{"formula": "(110)-oriented MgAu2Bi surface", "sg": "P4/mmm, no. 123", "case": "film thickness 7.3 Å", "xc": "BEEF-vdW", "remark": "doubtful: it includes the strain energy of another functional's geometry", "surface energy per unit area [J m-2]": 0.5}